Simulation summary

DFT (r2SCAN) predicts that the (100) surface of Ag2ZnSiTe4 (I-4) (remark: perhaps lowered by a distortion) has a surface energy per unit area of 0.35 J m-2.